Simulation summary

[r²SCAN] beta-alane: F_vib(50 K) = 174 meV atom⁻¹, F_vib(100 K) = 173 meV atom⁻¹, F_vib(200 K) = 170 meV atom⁻¹, F_vib(298 K) = 164 meV atom⁻¹, F_vib(600 K) = 126 meV atom⁻¹, F_vib(1000 K) = 36 meV atom⁻¹
[r2SCAN+rVV10] diindium pentatelluride(I): F_vib(50 K) = 16 meV atom⁻¹, F_vib(100 K) = 7 meV atom⁻¹, F_vib(200 K) = -25 meV atom⁻¹, F_vib(298 K) = -70 meV atom⁻¹, F_vib(600 K) = -250 meV atom⁻¹, F_vib(1000 K) = -549 meV atom⁻¹